DFT results

A surface O atom (bonded to Ga, and to Mo of the adsorbate; 0.6 Å below the adsorbate-free surface's top heavy atom) beside the adsorbed product of the step O-MoF5* + H2O → O-MoF4(OH)* + HF (earlier: MoF6 binds at O-H and loses F as HF) on amorphous InGaZnO4 surface at a coverage of 6.9 OH per nm² (at a coverage of 0.86/nm²) was studied in r²SCAN ΔSCF on r²SCAN+rVV10 geometries (remark: its lab check passed, but had no case like this; one small patch, and a learned potential made the glass; the surface is metastable, as it has a lower form; the product may have lower forms), where its initial-state contribution to the O 1s core-level shift relative to the substrate peak equals 1.92 eV.
Within r²SCAN ΔSCF on r²SCAN+rVV10 geometries, an O atom (in C12H21O5Ti; bonded to 2 O) of the adsorbed product of the step O-Ti(C5Me5)(OMe)2* + O3 → O-Ti(OMe)2(C5Me5O3)* (earlier: Ti(C5Me5)(OMe)3 binds at O-H and loses OMe as MeOH) on OH-terminated α-cristobalite SiO2(101) bearing 4.9 single Si–OH groups per square nanometer (at a coverage of 0.61/nm²) (remark: its lab check passed, but had no case like this; the product may have lower forms) is found to have an initial-state contribution to the O 1s core-level shift relative to the substrate peak of 2.88 eV.
An O atom (in C5CrO5; bonded to C; O-C 1.15 Å) of the adsorbed product of the step Cr(CO)6 → Cr(CO)5* + CO on hydroxylated monoclinic HfO2(-111) surface (2.3 terminal OH/nm², 2.3 bridging OH/nm²) (at a coverage of 0.76/nm²) was studied in r²SCAN ΔSCF on r²SCAN+rVV10 geometries (remark: not checked against measurements; the product may have lower forms), where its initial-state contribution to the oxygen 1s chemical shift from oxygen bonded to carbon in Cr(CO)6 vapour equals -0.87 eV.
An O atom (bonded to C, and to Zr of the surface) of intact adsorbed CoCp(CO)2 on hydroxylated (-111) surface of monoclinic ZrO2 with 4.5 bridging OH groups per nm² (at a coverage of 0.75/nm²) was studied in r²SCAN ΔSCF on r²SCAN+rVV10 geometries (remark: not checked against measurements), where its initial-state part of the O 1s shift (relative to O bonded to C in gaseous CoCp(CO)2) equals 0.79 eV.